Crystal  Space group  Theory  Formation enthalpy [eV atom⁻¹]
BaOs2As2  I4/mmm  GGA-PBEsol  -0.36
K<sub>2</sub>LiAuS<sub>2</sub>  Cccm, orthorhombic  r²SCAN+rVV10  -1.13
SrRhSi  P4/nmm, tetragonal  r²SCAN+rVV10  -0.83
Ba<sub>3</sub>N  P6<sub>3</sub>/mcm, hexagonal  r²SCAN+rVV10  -0.48
lithium aluminum telluride  Pna2<sub>1</sub>, orthorhombic  r2SCAN meta-GGA  -0.85
Li<sub>2</sub>PdSi  F-43m, cubic  GGA-PBE  -0.55
K2ZnBr4  P21/m  r²SCAN+rVV10  -1.60
LuBiO<sub>3</sub>  R3c, rhombohedral  r²SCAN+D4  -2.58
Zr<sub>2</sub>SiSb<sub>3</sub>  P-4m2, tetragonal  r2SCAN meta-GGA  -0.63
Ba3PbS  Pm-3m  r2SCAN meta-GGA  -1.26
SiHI  P2<sub>1</sub>/m, monoclinic  r²SCAN+D4  -0.13
Tl<sub>3</sub>CoF<sub>6</sub>  R-3m, rhombohedral  r²SCAN+U  -2.05
cesium dibromochloride  Pmc2<sub>1</sub>, orthorhombic  r²SCAN+rVV10  -1.19
AgSb<sub>2</sub>Se<sub>3</sub>Cl  P2<sub>1</sub>/m, monoclinic  r²SCAN+rVV10  -0.41
CaFe2O4-type BaLa<sub>2</sub>O<sub>4</sub>  -  r2SCAN meta-GGA  -3.43
LaInS<sub>2</sub>  R-3m, rhombohedral  optB86b-vdW  -1.50